Relaxed structures from a DFT study of these cases:
- the sublimation Er2(C2H12B2N)6(s) → Er2(C2H12B2N)6(g) (C2H12B2N has SMILES [BH3-][N+]([BH3-])(C)C); molecular crystal, an ordered model of a disordered crystal
- the sublimation 1/2 Er2(C2H12B2N)6(s) → ErB6C6H36N3(g) (C2H12B2N has SMILES [BH3-][N+]([BH3-])(C)C); molecular crystal, an ordered model of a disordered crystal
- solid Er2(C2H12B2N)6 (C2H12B2N has SMILES [BH3-][N+]([BH3-])(C)C); molecular crystal, an ordered model of a disordered crystal
- gaseous Er2(C2H12B2N)6 (C2H12B2N has SMILES [BH3-][N+]([BH3-])(C)C); an ordered model of a disordered crystal
- gaseous ErB6C6H36N3, the monomer of Er2(C2H12B2N)6 (C2H12B2N has SMILES [BH3-][N+]([BH3-])(C)C); an ordered model of a disordered crystal

They can include metastable forms, forms that only their symmetry keeps from distorting, and reference structures, such as a clean host or a free molecule. Many lattices were held, and may come from another functional.

The crystal (Er2(C2H12B2N)6), relaxed in rev-vdW-DF2 with the lattice free:
{"group": "Pna2_1", "cell": {"a": 28.04, "b": 13.834, "c": 9.244}, "sites": [["B", "4a", 0.0041, 0.2461, 0.2582], ["B", "4a", 0.0114, 0.7753, 0.2223], ["B", "4a", 0.0303, 0.5946, 0.8562], ["B", "4a", 0.0439, 0.928, 0.1046], ["B", "4a", 0.12, 0.8474, 0.7698], ["B", "4a", 0.1356, 0.6644, 0.0859], ["B", "4a", 0.1577, 0.2606, 0.7253], ["B", "4a", 0.179, 0.2511, 0.2674], ["B", "4a", 0.1864, 0.4245, 0.6263], ["B", "4a", 0.1988, 0.8653, 0.9182], ["B", "4a", 0.2157, 0.098, 0.3741], ["B", "4a", 0.2159, 0.6824, 0.2283], ["C", "4a", 0.0172, 0.6174, 0.5908], ["C", "4a", 0.0348, 0.0693, 0.7349], ["C", "4a", 0.0381, 0.9158, 0.3747], ["C", "4a", 0.0515, 0.4004, 0.246], ["C", "4a", 0.1002, 0.3962, 0.6809], ["C", "4a", 0.138, 0.6696, 0.3587], ["C", "4a", 0.1392, 0.0906, 0.2314], ["C", "4a", 0.156, 0.4104, 0.8796], ["C", "4a", 0.1664, 0.0014, 0.7709], ["C", "4a", 0.1694, 0.5298, 0.2338], ["C", "4a", 0.1984, 0.8629, 0.6442], ["C", "4a", 0.213, 0.1233, 0.1048], ["Er", "4a", 0.0613, 0.759, 0.9744], ["Er", "4a", 0.2262, 0.2647, 0.5198], ["H", "4a", 0.0056, 0.3508, 0.0065], ["H", "4a", 0.0082, 0.2434, 0.6054], ["H", "4a", 0.0109, 0.262, 0.8195], ["H", "4a", 0.0162, 0.6229, 0.977], ["H", "4a", 0.0179, 0.8867, 0.467], ["H", "4a", 0.0181, 0.2296, 0.3827], ["H", "4a", 0.0188, 0.5385, 0.5761], ["H", "4a", 0.0235, 0.9013, 0.9915], ["H", "4a", 0.0293, 0.2057, 0.1703], ["H", "4a", 0.0303, 0.5072, 0.854], ["H", "4a", 0.0327, 0.9899, 0.7387], ["H", "4a", 0.0373, 0.7835, 0.7437], ["H", "4a", 0.0402, 0.9951, 0.3831], ["H", "4a", 0.0477, 0.0152, 0.1034], ["H", "4a", 0.05, 0.4793, 0.2294], ["H", "4a", 0.0528, 0.7439, 0.2209], ["H", "4a", 0.0529, 0.0919, 0.6348], ["H", "4a", 0.0531, 0.6486, 0.5826], ["H", "4a", 0.0551, 0.0963, 0.8285], ["H", "4a", 0.0663, 0.3847, 0.3535], ["H", "4a", 0.0713, 0.6252, 0.8348], ["H", "4a", 0.0741, 0.3627, 0.7542], ["H", "4a", 0.0743, 0.8853, 0.3754], ["H", "4a", 0.0745, 0.3669, 0.1636], ["H", "4a", 0.084, 0.8895, 0.1101], ["H", "4a", 0.0948, 0.6283, 0.0908], ["H", "4a", 0.0951, 0.4749, 0.6791], ["H", "4a", 0.0952, 0.3663, 0.5717], ["H", "4a", 0.0956, 0.8866, 0.8654], ["H", "4a", 0.1017, 0.6388, 0.3594], ["H", "4a", 0.1023, 0.8639, 0.6523], ["H", "4a", 0.1188, 0.1211, 0.1406], ["H", "4a", 0.1192, 0.1029, 0.3322], ["H", "4a", 0.1223, 0.759, 0.7924], ["H", "4a", 0.1307, 0.374, 0.9525], ["H", "4a", 0.1314, 0.754, 0.0835], ["H", "4a", 0.1322, 0.2174, 0.8096], ["H", "4a", 0.1342, 0.4951, 0.2412], ["H", "4a", 0.1355, 0.7489, 0.358], ["H", "4a", 0.1444, 0.0125, 0.2146], ["H", "4a", 0.1466, 0.0253, 0.8668], ["H", "4a", 0.1467, 0.0221, 0.6726], ["H", "4a", 0.1493, 0.233, 0.6005], ["H", "4a", 0.1503, 0.4891, 0.882], ["H", "4a", 0.1562, 0.637, 0.9782], ["H", "4a", 0.157, 0.2612, 0.3824], ["H", "4a", 0.1574, 0.2903, 0.1699], ["H", "4a", 0.1575, 0.6458, 0.4556], ["H", "4a", 0.1776, 0.8938, 0.0243], ["H", "4a", 0.1788, 0.394, 0.5017], ["H", "4a", 0.1791, 0.8867, 0.5468], ["H", "4a", 0.1828, 0.5119, 0.6264], ["H", "4a", 0.1876, 0.5048, 0.1355], ["H", "4a", 0.1907, 0.5108, 0.3295], ["H", "4a", 0.1926, 0.394, 0.915], ["H", "4a", 0.1931, 0.1173, 0.4866], ["H", "4a", 0.1934, 0.1564, 0.0142], ["H", "4a", 0.2, 0.2453, 0.755], ["H", "4a", 0.2013, 0.7837, 0.6441], ["H", "4a", 0.2018, 0.0358, 0.7699], ["H", "4a", 0.2021, 0.7757, 0.9207], ["H", "4a", 0.2143, 0.7703, 0.2018], ["H", "4a", 0.2177, 0.0453, 0.0861], ["H", "4a", 0.219, 0.2885, 0.2788], ["H", "4a", 0.2222, 0.0114, 0.3673], ["H", "4a", 0.2272, 0.4002, 0.6645], ["H", "4a", 0.2338, 0.6675, 0.3455], ["H", "4a", 0.2343, 0.8948, 0.6446], ["H", "4a", 0.2394, 0.64, 0.1336], ["H", "4a", 0.2399, 0.9001, 0.9164], ["H", "4a", 0.2454, 0.6411, 0.8777], ["H", "4a", 0.2483, 0.1571, 0.1135], ["N", "4a", 0.0027, 0.3597, 0.2361], ["N", "4a", 0.0141, 0.8888, 0.2367], ["N", "4a", 0.1494, 0.3737, 0.7298], ["N", "4a", 0.1638, 0.637, 0.2264], ["N", "4a", 0.1717, 0.894, 0.7758], ["N", "4a", 0.1864, 0.1394, 0.2419]]}

A free molecule (12 B, 12 C, 2 Er, 72 H and 6 N atoms), relaxed in rev-vdW-DF2:
104
pbc="F F F"
H -6.069 1.514 -4.014
H -5.152 1.428 -5.565
H -4.702 2.633 -4.317
H -5.624 -0.845 -3.601
H -3.934 -1.444 -3.638
H -4.726 -0.934 -5.162
H 2.264 4.91 -2.545
H 1.356 4.326 -1.118
H 0.915 5.895 -1.865
H -0.158 5.919 -4.059
H -0.493 4.368 -4.893
H 1.198 4.936 -4.724
H 6.069 -1.514 4.014
H 4.702 -2.633 4.317
H 5.152 -1.428 5.565
H 4.726 0.934 5.162
H 3.934 1.444 3.638
H 5.624 0.845 3.601
H -1.198 -4.936 4.724
H 0.493 -4.368 4.893
H 0.158 -5.919 4.059
H -0.915 -5.895 1.865
H -1.356 -4.326 1.118
H -2.264 -4.91 2.545
H 3.097 -2.358 -2.079
H 2.632 -0.752 -2.728
H 2.085 -2.242 -3.566
H 0.454 -3.674 -2.528
H -0.278 -3.221 -0.957
H 1.429 -3.764 -1.013
H -2.085 2.242 3.566
H -2.632 0.752 2.728
H -3.097 2.358 2.079
H -1.429 3.764 1.013
H 0.278 3.221 0.957
H -0.454 3.674 2.528
H -5.048 0.866 -1.73
H -2.711 0.579 -5.725
H 1.9 2.633 -3.723
H -1.554 5.178 -1.965
H 2.711 -0.579 5.725
H 5.048 -0.866 1.73
H 1.554 -5.178 1.965
H -1.9 -2.633 3.723
H -0.365 -1.694 -3.54
H -1.768 -0.039 0.542
H 1.768 0.039 -0.542
H 0.365 1.694 3.54
H -3.515 2.075 -2.192
H -3.196 0.102 -1.861
H -1.945 -0.002 -3.973
H -2.316 1.954 -4.318
H -0.028 2.13 -3.934
H 0.83 2.116 -2.097
H -0.976 3.404 -1.235
H -1.873 3.515 -3.038
H 2.316 -1.954 4.318
H 1.945 0.002 3.973
H 3.196 -0.102 1.861
H 3.515 -2.075 2.192
H 1.873 -3.515 3.038
H 0.976 -3.404 1.235
H -0.83 -2.116 2.097
H 0.028 -2.13 3.934
H 0.351 0.06 -2.899
H -1.076 -0.906 -1.822
H -0.355 1.124 -0.311
H -2.268 1.757 -0.216
H 0.355 -1.124 0.311
H 2.268 -1.757 0.216
H 1.076 0.906 1.822
H -0.351 -0.06 2.899
C -5.078 1.615 -4.483
C -4.642 -0.733 -4.084
C 1.275 4.874 -2.065
C 0.211 4.898 -4.239
C 5.078 -1.615 4.483
C 4.642 0.733 4.084
C -0.211 -4.898 4.239
C -1.275 -4.874 2.065
C 2.304 -1.789 -2.587
C 0.646 -3.209 -1.55
C -2.304 1.789 2.587
C -0.646 3.209 1.55
N -4.133 0.647 -3.871
N 0.314 4.168 -2.95
N 4.133 -0.647 3.871
N -0.314 -4.168 2.95
N 1.069 -1.795 -1.75
N -1.069 1.795 1.75
B -3.993 0.933 -2.321
B -2.7 0.8 -4.534
B 0.808 2.685 -3.199
B -1.108 4.087 -2.255
B 2.7 -0.8 4.534
B 3.993 -0.933 2.321
B 1.108 -4.087 2.255
B -0.808 -2.685 3.199
B -0.084 -1.047 -2.553
B -1.39 1.1 0.379
B 1.39 -1.1 -0.379
B 0.084 1.047 2.553
Er -1.356 1.389 -2.27
Er 1.356 -1.389 2.27

A free molecule (6 B, 6 C, 1 Er, 36 H and 3 N atoms), relaxed in rev-vdW-DF2:
52
pbc="F F F"
H 1.704 -4.815 -2.156
H -0.115 -4.005 -1.737
H 1.301 -4.136 -0.281
H 3.615 -3.264 -2.183
H 3.268 -2.642 -0.546
H 3.516 -1.484 -1.902
H 1.808 -1.331 -3.664
H 0.355 -2.392 -3.562
H 1.952 -3.112 -3.911
H 2.414 3.853 2.438
H 1.195 3.513 3.72
H 0.674 3.758 2.024
H 3.626 1.835 3.045
H 2.77 0.261 3.079
H 2.406 1.494 4.328
H -4.766 -0.583 -1.23
H -3.211 -0.724 -2.107
H -4.252 0.713 -2.375
H -4.504 2.368 -0.608
H -3.65 2.14 0.951
H -5.019 1.065 0.529
H 1.054 -1.629 0.139
H 3.011 2.161 0.559
H -0.13 1.283 3.858
H -3.669 -0.998 1.036
H -2.333 2.343 -1.908
H -0.31 -1.462 -1.308
H 1.302 -0.3 -1.331
H 1.04 2.085 0.169
H 2.032 0.415 0.738
H 0.345 -0.049 2.433
H -0.614 1.673 1.95
H -2.133 0.211 1.454
H -1.975 -1.19 -0.004
H -1.211 0.708 -1.662
H -1.409 2.058 -0.154
B 1.078 -4.012 -1.476
C 3.109 -2.469 -1.617
C 1.43 -2.32 -3.355
C 1.464 3.349 2.667
C 2.672 1.337 3.272
C -3.909 -0.022 -1.632
C -4.162 1.625 0.128
N 1.652 -2.534 -1.901
N 1.598 1.891 2.403
N -3.211 0.68 -0.519
B 0.907 -1.475 -1.097
B 1.97 1.641 0.885
B 0.224 1.17 2.709
B -2.738 -0.395 0.559
B -1.99 1.507 -1.107
Er -0.181 0.208 0.261

A free molecule (6 B, 6 C, 1 Er, 36 H and 3 N atoms), relaxed in rev-vdW-DF2:
52
pbc="F F F"
H -2.63 -1.786 2.055
H -1.931 -1.244 0.258
H -0.936 -0.725 1.941
H -1.252 -3.632 3.19
H 0.231 -2.629 3.102
H 0.265 -4.315 2.494
H -0.942 -4.882 0.461
H -1.838 -3.609 -0.427
H -2.456 -4.188 1.153
H 3.691 3.328 0.449
H 2.872 3.538 2.042
H 1.915 3.556 0.527
H 4.672 1.25 1.244
H 3.612 -0.047 1.88
H 3.843 1.454 2.832
H -3.581 0.17 -1.933
H -3.336 0.512 -3.676
H -3.88 1.822 -2.561
H -1.47 1.904 -4.376
H -0.34 2.56 -3.15
H -2.007 3.209 -3.252
H 1.252 -3.564 0.24
H 3.437 1.224 -1.009
H 1.304 1.785 3.073
H -2.39 2.843 -0.735
H -0.973 -0.501 -3.624
H 1.168 -1.718 1.012
H 0.195 -2.152 -0.707
H 1.469 1.565 -0.856
H 2.253 -0.192 -0.233
H 1.155 0.101 1.999
H 0.296 1.81 1.343
H -0.517 2.131 -0.729
H -2.052 0.973 -0.102
H -1.344 -0.835 -1.684
H 0.244 0.286 -2.242
B -1.63 -1.605 1.398
C -0.352 -3.41 2.597
C -1.549 -3.971 0.569
C 2.783 3.112 1.031
C 3.757 1.039 1.817
C -3.251 0.925 -2.659
C -1.388 2.305 -3.354
N -0.752 -2.919 1.252
N 2.586 1.642 1.126
N -1.834 1.277 -2.378
B 0.548 -2.593 0.402
B 2.451 1.033 -0.333
B 1.268 1.328 1.953
B -1.707 1.858 -0.907
B -0.932 -0.02 -2.514
Er 0 0 0
